DFT results

With PET-OMat-S (machine-learned potential), we obtain for CuS4Zn [P21/c] a cell volume per atom of 17.2 Å^3/atom.